Calculated properties

formula, symmetry, case, functional, remark, result
alpha-quartz SiO2, P3221, "vacancy of O next to a vacancy of Si, net spin 0 μB at charge +2 and 1 μB at charge +1, in a metastable form at charge +2", DFT-r2SCAN, a lower electronic state was found; it has rearranged away from the named sites; one charge is never the lowest (negative U); an unsure charge correction; less sure for a partly filled level; one charge would lose its carrier to a band; such energies were too low in their lab check, "classical (Franck-Condon) emission energy for radiative electron capture at charge +2 3.09 eV; vertical valence-band-to-defect transition energy, initial charge +2 3.51 eV"
"Ta_5 on β-Mo2N-structured tetragonal W2N(001), bare surface", -, not reacted with the substrate, RPBE, "the same calculation in r2SCAN+rVV10 missed its lab check; rests on an intact structure that is metastable against reacting with the surface; the surface is metastable, as it has a lower form", energy of the heaped or upright form less the flat-lying form 0.08 eV
dissociative electron capture by gaseous MoFCl to give MoCl + F⁻, -, -, PBE0-D3(BJ)//ωB97X-D3(BJ), not checked against measurements, reaction threshold energy from thermochemistry at 0 K 1.74 eV
wurtzite AlN, P63mc, "Ge on Al's site, charge 0, spin 1/2, about Cs symmetry", DD-PBE0 on HSE06 geometries, this charge is never the stable one, N↑ − N↓ summed over all Al atoms 0.17 electrons; N↑ − N↓ summed over all Ge atoms 0.27 electrons; N↑ − N↓ summed over all N atoms 0.56 electrons
the gas-phase dissociative electron attachment e⁻ + HfBr3 → HfBr2⁻ + Br, -, -, PBE0-D3(BJ)//ωB97X-D3(BJ), not checked against measurements, reaction threshold energy from thermochemistry at 0 K 3.21 eV
solid Ru(C4H6)(CO)3 (C4H6 has SMILES C=CC=C), -, "molecular crystal, space group Pnma, 4 formula units per primitive cell, hypothetical packing copied from the Fe analogue", r2SCAN-D4//rev-vdW-DF2, the same calculation in rev-vdW-DF2 missed its lab check on differences between like compounds, static-lattice sublimation energy 69.0 kJ/mol; molar enthalpy of sublimation at T = 298 K 63.6 kJ/mol; D4 term of the sublimation energy excluding zero-point and thermal effects 39.9 kJ/mol
Ru(0001) with a quarter monolayer of atomic oxygen adsorbed at hcp hollows in a (2×2) arrangement, -, "surface Ru atom (bonded to H and 9 Ru; 1.2 Å below the adsorbate-free surface's top heavy atom) beside intact adsorbed SiMe3(NMe2), 0.99 nm⁻² coverage", r2SCAN+rVV10, -, r(Ru-H) 2.05 Å; smallest bond length d(Ru–Ru) 2.57 Å; longest Ru–Ru bond length 2.73 Å
"H2O2/RuAl(110), clean surface", -, "adsorbed as the whole molecule, 1.00 per square nanometre", RPBE, "at best metastable, as a reacted form is lower in r2SCAN+rVV10", minimum O-Ru distance between adsorbate O and surface Ru 2.31 Å
non-crystalline In–Ga–Zn oxide with [In]:[Ga]:[Zn] = 4:1:1, -, "O atom (bonded to 1 In, 1 Ga and 1 Zn; 1.96 Å from the defect) at interstitial H (charge +1; as a hydroxyl; nearest metals In at 2.4 Å, In at 2.6 Å, In at 2.7 Å, Zn at 2.7 Å and In at 3.1 Å)", LAK on r2SCAN geometries, such values missed their lab check; a learned potential made the glass, C_Q (e²qQ/h) of ¹⁷O 4.21 MHz
gaseous CuCl(NCMe), -, NCMe: acetonitrile, PBE0-D3(BJ), -, molecular dipole moment 10.96 D; HOMO level -6.71 eV; theoretical energy difference between the LUMO and the HOMO 5.76 eV; zero-point correction 127.1 kJ/mol; S° at T = 298 K 334 J/(mol K); harmonic wavenumber of the most intense infrared absorption 1456 cm^-1
Si0.5Ge0.5(100)-(2×1) with one Cl per dimer atom, -, "etch step (*Si)SiCl3 + HCl(g) → *SiH + SiCl4(g) (HCl breaking the last Si-Si back bond; once the site has reacted with 2 HCl), A = 1.22 nm² per surface cell", transition-state theory on HSE06-D3(BJ)//r2SCAN+rVV10 with a ωB97M-V cluster correction, r2SCAN+rVV10 missed its lab check on barriers; a higher saddle may lie on the way; a lower path may exist; includes the strain of a crowded layer; one random arrangement of the alloy, "log10 of the pseudo-first-order rate constant in s⁻¹ per free site, from the gas at 1 Torr and 25 °C -30.4; log10 of the pseudo-first-order rate constant in s⁻¹ per free site, from the gas at 1 Torr and 250 °C -16.1; log10 of the pseudo-first-order rate constant in s⁻¹ per free site, from the gas at 1 Torr and 600 °C -8.3; log10 of the surface reaction rate constant in s⁻¹ at 25 °C, from the adsorbed state -24.0; log10 of the surface reaction rate constant in s⁻¹ at 250 °C, from the adsorbed state -8.8"
reaction Ir(MeCp)(chd)* → Ir(cyclo[C(CH2)CHCHCHCH])(chd)* + H* on Ir(111) precovered with 5.6 NH per nm², -, "1.61 nm² cell, chd: 1,3-cyclohexadiene", harmonic transition-state theory on optB88-vdW//rev-vdW-DF2, "the same calculation in rev-vdW-DF2 missed its lab check on clean surfaces' barriers; the layer has a lower arrangement that the search missed; the barrier may be too high, as the path starts above the reactants' lowest state; the search may have missed a lower arrangement of the layer; may be too fast, as any rise to the separated fragments isn't counted", "base-10 logarithm of the forward reaction rate constant in s⁻¹ at 200 °C -0.9; base-10 logarithm of the forward reaction rate constant in s⁻¹ at 300 °C 1.5; base-10 logarithm of the forward reaction rate constant in s⁻¹ at 400 °C 3.1; log10(reaction probability per collision from the gas) at 300 °C, site blocking by the layer ignored -6.4"
NiSi, "Pnma, #62", "free-standing [100] nanowire (d = 1.09 nm), 40 atoms/cell, cell formula Ni20Si20, 300 K, I ∥ wire axis", PBEsol on rescaled r2SCAN geometries, not checked against measurements; partly reconstructed from the ideal cut, ballistic electrical conductance for a chemical potential shift of -0.2 eV 3.57 G₀; ballistic electrical conductance for a chemical potential shift of -0.1 eV 3.82 G₀; ballistic electrical conductance for a chemical potential shift of +0.1 eV 3.77 G₀; ballistic electrical conductance for a chemical potential shift of +0.2 eV 3.45 G₀
"Al2O3(0001) (α phase, clean surface)", -, "C atom (bonded to 3 H and C; C-C 1.48 Å) of intact adsorbed acetone, 0.73 nm⁻² coverage", HSE06 ΔSCF on r2SCAN+rVV10 geometries, not checked against measurements, core-level C 1s binding-energy shift (relative to C bonded to 3 H and C in gaseous acetone) -0.19 eV
180° domain boundary on (11-20) in wurtzite CuI, -, "armchair inversion domain boundary, -3% biaxial strain perpendicular to the c axis", DFT-r2SCAN, not checked against measurements; a lower form on the path isn't counted, DW energy 0.3 mJ/m²
gas-phase reaction MoOF4 + Si(OH)(CH3)(OSiH3)2 → MoO(OSi(CH3)(OSiH3)2)F3 + HF, -, second reactant: a molecular model of a silanol beside a methyl; surface modeled: a low-k organosilicate, transition-state theory with Eckart tunneling on ωB97M-V//ωB97X-D3(BJ) (ωB97X-V for some structures), not checked against measurements, log10 of the reaction efficiency k/k_coll at 100 °C in the high-pressure limit -6.9; log10 of the reaction efficiency k/k_coll at 200 °C in the high-pressure limit -6.8; log10 of the reaction efficiency k/k_coll at 300 °C in the high-pressure limit -6.8; log10 of the reaction efficiency k/k_coll at 400 °C in the high-pressure limit -6.8
non-crystalline In–Ga–Zn oxide with [In]:[Ga]:[Zn] = 2:1:2, -, "Zn atom (neighbours O at 1.97, 2.00, 2.06 and 2.16 Å; H at 1.66 Å; nearest metal Zn at 2.63 Å; 1.66 Å from the defect) at interstitial H (charge 0; as H on metal; nearest metals Zn at 1.7 Å, Ga at 3.0 Å, Zn at 3.4 Å, In at 3.4 Å and In at 3.5 Å)", DFT-r2SCAN, a learned potential made the glass; the structure isn't a minimum in HSE06; the isotropic part lacks core polarization; this form is never the stable one in HSE06, ⁶⁷Zn isotropic hyperfine parameter A_iso -9.9 MHz; ⁶⁷Zn hyperfine tensor eigenvalue closest to zero 19.4 MHz; ⁶⁷Zn hyperfine principal value (intermediate in magnitude) -22.7 MHz; principal ⁶⁷Zn hyperfine coupling constant of largest magnitude -26.3 MHz
"Cl⁻ formation from gaseous BCl3(PH3) by electron-induced ion-pair dissociation, leaving BCl2(PH3)⁺", -, -, r2SCAN-D4//ωB97X-D3(BJ), not checked against measurements, reaction threshold energy from thermochemistry at 0 K 7.00 eV
4H-SiC(11-20) slab with H atoms on the remaining surface sites, -, "band of the Si-H stretch of SiH3 bonded to C (the higher in wavenumber of 2 such; one mode per cell) at the reacting site after the step SiH4(g) → SiH3* + H* (at two bonded surface atoms (bare Si and bare C)), A_cell = 1.1 nm²", r2SCAN+rVV10, the product may have lower forms, average interatomic distance in the bonds that stretch 1.472 Å; Cartesian IFC between the bonded atoms in the bond direction 17.4 eV/Å²
"B4-type AlN with 25% of its cation sites occupied by B, columnar dopant ordering along the c axis", -, "σ = 0, Al36B12N48 cell, uniform +P → layered hexagonal → −P switching", r2SCAN+rVV10, -, transition-state cell volume normalized per cation site 18.12 Å³; c/a ratio at the transition state 1.459; theoretical Eg (at the transition state) 2.20 eV
reduced-density amorphous InGaZnO4 (ρ = 4.75 g cm⁻³), -, "O atom (neighbours Ga at 1.85 Å (which has 4 O), Zn at 1.90 Å (4 O), Zn at 1.94 Å (4 O); 2.35 Å from the defect) at interstitial H (charge 0; as H on metal; nearest metals Zn at 1.8 Å, Zn at 1.8 Å, In at 2.7 Å, Ga at 2.9 Å and In at 3.1 Å)", DFT-r2SCAN, a learned potential made the glass; the structure isn't a minimum in HSE06; this form is never the stable one in HSE06, site-projected s spin magnetisation (PAW sphere) 0.006 electrons; on-site p spin magnetisation within the PAW radius 0.103 electrons
Si3N4, "P6_3/m, #176", "β-Si3N4-type phase, compressive loading in the [0001] direction, remaining stresses relaxed to zero", DFT-r2SCAN, past the first instability in r2SCAN, dilatation ΔV/V0 at an applied compressive strain of 24% -17.8 %; dilatation ΔV/V0 at an applied compressive strain of 25% -18.1 %; dilatation ΔV/V0 at an applied compressive strain of 25.5% -18.2 %
F on O's site in amorphous In-Ga oxide (In:Ga = 3:1), -, "at an O site originally bonded to Ga at 1.89 Å, Ga at 1.98 Å, In at 2.15 Å, In at 2.45 Å", DFT-HSE06, a learned potential made the glass; not checked against measurements; one site in one model, "incorporation energy of ½F2 into the O vacancy (initial charge 0, final charge +1, Fermi energy at the CBM, negative if exothermic) -5.00 eV; incorporation energy of ½F2 into the O vacancy (initial charge +2, final charge +1, Fermi energy at the CBM, negative if exothermic) -3.36 eV"
amorphous In-Zn oxide (In:Zn = 1:5), -, "H atom (of a hydroxyl; nearest O at 1.017 and 1.58 Å; its O has Zn at 2.04 Å (which has 5 O), In at 2.14 Å (5 O), Zn at 2.14 Å (4 O)) at interstitial H (charge -1; as a hydroxyl; nearest metals Zn at 2.3 Å, Zn at 2.3 Å, In at 2.5 Å, Zn at 2.6 Å and Zn at 2.6 Å)", HSE06 on r2SCAN geometries, "such values missed their lab check, which had only other elements; a learned potential made the glass; it may ionize in a larger cell; metals trap two of the electrons, and in HSE06 such forms are almost never as stable as charge +1; includes a lasting rearrangement of the glass", ²H quadrupole coupling constant C_Q 0.153 MHz; quadrupolar asymmetry 0.09
the reaction Ru(acac)2(CO)2* → Ru(acac)2(CO)* + CO* on Ru/Si-terminated CsCl-type RuSi(110), -, acac: acetylacetonate, rev-vdW-DF2, -, "breaking Ru-C bond distance at the TS 2.35 Å; imaginary frequency of the transition state (magnitude, rigid slab) 20 cm^-1; net charge on the adsorbate at the saddle point (Bader partitioning) -0.35 e; ZPE correction to Ea,fwd -0.03 eV"
Si–Ge bond cleavage in Si(GeH3)2(OH)-GeH3 (a cluster model of SiGe) by F⁻ in aqueous solution, -, "plus 3 explicit H2O, etchant conc. 1 M, proceeding associatively", r2SCAN-D4/SMD//B3LYP-D4, this method missed its lab check; ωB97M-V's barriers for Ge and SiGe are far above those from measured etch rates, "free energy of activation ΔG_act (25 °C, max. rise from reactants or any prior minimum) 43.0 kJ/mol; log10 of the Eyring rate constant per bond (s⁻¹) at 25 °C and 1 M etchant 5.3"
amorphous indium-zinc oxide (1:2 In:Zn), -, "In atom (bonded to 6 O at 2.12 to 2.33 Å), melt-quench model no. 2, without defects", LAK on r2SCAN geometries, "such values missed their lab check, which had only other elements; a learned potential made the glass", ¹¹⁵In C_Q -158 MHz
the reaction Ta(CH3)3Cl2(g) + 3 Al(CH3)3(g) → Al3Ta(s) + 5 C2H6(g) + 2 CH3Cl(g), -, -, ωB97M-V with measured sublimation enthalpies and rev-vdW-DF2's formation energy of the solid, this method missed its lab check, enthalpy of reaction at 298 K -2.11 eV
N3≡Si• dangling bond near the Si3N4/GaN polar-face interfaces, -, "N-face (000-1) GaN/a-Si3N4 interface 2, 1.0 Å into the Si3N4", DFT-HSE06, one site in one model; this method missed its lab check, "disproportionation energy U_eff for 2 D^q → D^(q+1) + D^(q−1), q = 0 0.17 eV"
gas-phase reaction Ir(hfac)(CO)2 + NH3 → Ir(NH2)(CO)2 + Hhfac, -, hfac: hexafluoroacetylacetonato, r2SCAN-D4//PBE0-D3(BJ), not checked against measurements, enthalpy change of the reaction at 298 K 132.4 kJ/mol
non-crystalline In–Ga–Zn oxide with [In]:[Ga]:[Zn] = 5:1:3, -, "In atom (neighbours O at 2.05, 2.11, 2.13, 2.14 and 2.28 Å; nearest metal Zn at 3.13 Å), melt-quench model no. 3, without defects", r2SCAN ΔSCF, not checked against measurements; a learned potential made the glass, In 3d core-level shift (CLS) from the mean In binding energy in the pristine film -0.16 eV
second transition state for Si–N bond breaking in aqueous silicon nitride etching by H2O with the aid of H3PO4 (cluster model Si(NHSiH3)2F-NHSiH3), -, "3 further explicit waters, etchant at 1 mol/L, associative path; at this point: 2 H transfers", ωB97M-V/SMD//B3LYP-D4, -, Si–N(leaving group) Wiberg bond index 0.77; IAO atomic charge at the Si centre 1.77 e; leaving N atom charge (IAO) -1.17 e